gas-phase reaction Ta(nPr)F4 → TaF4 + nPr
functional: a collision-limit estimate on ωB97M(2)//PBE0-D3(BJ)
remark: not checked against measurements
log10 of an upper bound on the high-pressure rate constant in s⁻¹ (200 °C): -11.8
log10 of an upper bound on the high-pressure rate constant in s⁻¹ (300 °C): -6.3
log10 of an upper bound on the high-pressure rate constant in s⁻¹ (400 °C): -2.5

reaction HCl + GeCl2(OH)(OGeH3) → GeH3(OH) + GeCl3(OH) in aqueous solution, 1 M in pure H2O, no dissociation, no explicit solvent waters
functional: PBE0-D3(BJ)/SMD//B3LYP-D4
remark: checked against only a few measurements
Gibbs energy of reaction at 25 °C: -23.9 kJ/mol

SiH4 adsorbate on α-quartz SiO2(0001) with 9.7 F atoms nm⁻², undissociated, 0.70 molecules/nm²
functional: HSE06-D3//r²SCAN+rVV10
remark: not checked against measurements
adsorption energy (negative if bound): -0.19 eV

the gas-phase dissociation SnH3(NCO) → SnH2(NCO) + H
functional: PBE0-D3(BJ)//ωB97X-D3(BJ)
remark: not checked against measurements
bond dissociation energy at 0 K: 3.03 eV